Computed values

Within PBEsol, Fe replacing Be in BeO (space group P42/mnm) (1 in 16) is found to have a substitution energy of 5.44 eV.
Within r2SCAN, the (100) surface of Y2GaSi2 (space group Immm) (4.0 Å film) is found to have an average distance from each atom to its closest neighbor of 2.672 Å, a film thickness t from the outermost nuclear positions of 2.819 Å and a minimum atomic pair distance r_min of 2.467 Å.
Neutral antisite Cu on the Al sublattice (9-fold site) in Al2Cu2Pt (space group P3m1) (30-atom cell) was studied in LDA, where its electronic density of states near the Fermi level (within about 0.4 eV) equals 0.359 states/eV per atom.
Within PBEsol, the (110) surface of ScPd2Ga (space group Fm-3m) (11.1 Å film) is found to have an electronic density of states near the Fermi level (within about 0.2 eV) of 0.581 states/eV per atom.
MnB4 (space group Pnnm) was studied in LDA (remark: doubtful: it includes the strain energy of another functional's geometry), where its ΔEf equals -0.31 eV per atom.
A Co substitutional (site 1 of 2) in graphite (C) (space group P63/mmc) (2.08% Co) was studied in rev-vdW-DF2, where its cell parameter a equals 2.490 Å, its unit-cell parameter c equals 6.649 Å, its mean dopant–neighbour distance over the 3 closest atoms equals 1.674 Å and its relative change in volume per atom equals 2.494 %.
A neutral missing Te atom in Ga2TeSe (space group P-6m2) (32-atom cell, from the pure elements) was studied in r²SCAN+D4 (remark: doubtful: it includes the strain energy of another functional's geometry), where its E_form equals 2.75 eV.
Within HSE06, Sc replacing Y in Cu2Ir7Y2La (space group C2/m) (1 in 6) is found to have an electronic density of states near the Fermi level (within about 0.4 eV) of 0.512 states/eV per atom.
Neutral antisite As on the Ga sublattice in Al4GaInAs6 (space group P3m1) (48-atom cell, from the pure elements) was studied in HSE06 (remark: doubtful: it includes the strain energy of another functional's geometry), where its E_form equals 2.29 eV.
Within LDA, a film with its surfaces parallel to the (100) planes of CuAsSe2 (about 8 Å thick (on the ordered crystal's own axes)) is found to have a computed minimum vertical band gap of 0.534 eV.
a (100)-oriented Cd2BeSeTe2 surface (space group I-4m2) (8.5 Å film) was studied in rev-vdW-DF2, where its ionization potential equals 5.31 eV.
Within PBEsol, a (10-10)-oriented Ni2CoMo2Si4 surface (space group P-3m1) (6.5 Å film) is found to have a surface energy per unit area of 2.05 J m⁻².
TlCu4S3 (space group P4/mmm) was studied in OFR2, where its electronic density of states near the Fermi level (within about 0.4 eV) equals 0.501 states/eV per atom.
Within r2SCAN, a (010)-oriented AlZnLa surface (space group Pnma) (9.3 Å film) is found to have an electronic density of states near the Fermi level (within about 0.2 eV) of 0.535 states/eV per atom.
SnIn2MgO6 (space group R3) was studied in N12-SX, where its computed maximum gap around the Fermi energy equals 3.632 eV and its computed highest occupied to lowest unoccupied eigenvalue gap equals 3.632 eV.
Te substituting for P in FePSe (space group P21/c) (1 in 12) was studied in HSE06, where its computed maximum gap around the Fermi energy equals 0.572 eV and its computed highest occupied to lowest unoccupied eigenvalue gap equals 0.000 eV.